Calculated properties

## Ti2O3 [Ibca]
r²SCAN+U results
density: 4.32 g/cm³
energy above competing phases: -43 meV/atom
experimental value: Ti2O3 (trigonal, R-3c): density 4.6 g/cm³

## CuAu2TaTe4 [P42/n]
r²SCAN results
density: 7.91 g/cm³
energy above competing phases: 138 meV/atom
cohesive energy: 3.62 eV/atom

## La2Y2Hf3O12 [#2]
HSE06 results
volume: 14 Å³ per atom

## copper(I) vanadate [#121]
PBEsol with ACBN0's U's results
mean U of the most electronegative anion's p shell by ACBN0: 5.3 eV